Calculated properties

| crystal | symmetry | theory | result |
|---|---|---|---|
| LiSr4Tl3 | R-3m | r2SCAN | magnitude of ms(Li) with SOC 0.14 Bohr magnetons; magnitude of ms(Tl) with SOC 0.12 Bohr magnetons; total spin magnetization with SOC 0.06 μB per formula unit |
| PbRuF7 | P-1 | r2SCAN+rVV10 | magnitude of ms(Ru) with SOC 1.59 Bohr magnetons |
| Na2YbNb2O7 | Imm2 | r2SCAN | magnitude of ms(Yb) with SOC 0.18 Bohr magnetons; total spin magnetization with SOC 0.18 μB per formula unit |
| YbMn2As2 | P-3m1 | r2SCAN | magnitude of ms(Mn) with SOC 3.97 Bohr magnetons |
| Ba2ZnAmO6 | Fm-3m | r2SCAN | magnitude of ms(Am) with SOC 3.03 Bohr magnetons |
| Ba10CuZn4W5O30 | C2/m | r2SCAN | magnitude of ms(Cu) with SOC 0.70 Bohr magnetons; total spin magnetization with SOC 1.00 μB per formula unit |
| FrMo(SO4)2 | P-3 | r2SCAN+U | magnitude of ms(Mo) with SOC 1.80 Bohr magnetons; total spin magnetization with SOC 3.00 μB per formula unit |
| CrTiTaO6 | P-31c | r2SCAN+U | magnitude of ms(Cr) with SOC 2.49 Bohr magnetons |